Simulation summary

| crystal | system | functional | remark | result |
|---|---|---|---|---|
| antiparallel bilayer of HfS2 with its upper layer shifted 5/12 of the cell's long diagonal from AbC CbA stacking | under a vertical pressure of 4 GPa, sites lettered from the bottom, anions in capitals, AbC AcB is at 1/3 | r2SCAN+rVV10 | not checked against measurements | energy (enthalpy) relative to AbC AcB stacking 18.57 meV per unit cell; interlayer spacing between the facing atomic planes 2.765 Å; electrostatic potential step (vacuum above minus below) 23.4 mV |
| antiparallel bilayer of PtS2 with its upper layer shifted 1/6 of the cell's long diagonal from AbC CbA stacking | under a vertical pressure of 4 GPa, sites lettered from the bottom, anions in capitals, AbC AcB is at 1/3 | r2SCAN+rVV10 | not checked against measurements | energy (enthalpy) relative to AbC AcB stacking 186.65 meV per unit cell; interlayer spacing between the facing atomic planes 2.963 Å; electrostatic potential step (vacuum above minus below) 34.3 mV |
| an antiparallel bilayer of SnS2 with its upper layer shifted 5/12 of the cell's long diagonal from AbC CbA stacking | under a vertical pressure of 4 GPa, sites lettered from the bottom, anions in capitals, AbC AcB is at 1/3 | r2SCAN+rVV10 | not checked against measurements | energy (enthalpy) relative to AbC AcB stacking 28.52 meV per unit cell; interlayer spacing between the facing atomic planes 2.685 Å; electrostatic potential step (vacuum above minus below) 29.7 mV |
| AbC CbA-stacked bilayer PtSe$_2$ with antiparallel layer orientation | compressive normal stress of 2 GPa across the layers, letters run bottom to top, capital letters denote anions | HSE06-D3(BJ) on r2SCAN+rVV10 geometries | not checked against measurements; sensitive to the layer spacing, which this method didn't relax | energy (enthalpy) relative to AbC AcB stacking 342.48 meV per unit cell |
| an antiparallel bilayer of HfSe2 in AbC CbA stacking | under a vertical pressure of 1 GPa, sites lettered from the bottom, anions in capitals | r2SCAN+rVV10 | not checked against measurements | energy (enthalpy) relative to AbC AcB stacking 106.47 meV per unit cell; interlayer spacing between the facing atomic planes 3.554 Å |
| AbC CbA-stacked bilayer SnSe$_2$ with antiparallel layer orientation | compressive normal stress of 1 GPa across the layers, letters run bottom to top, capital letters denote anions | r2SCAN+rVV10 | not checked against measurements | energy (enthalpy) relative to AbC AcB stacking 148.31 meV per unit cell; interlayer spacing between the facing atomic planes 3.697 Å |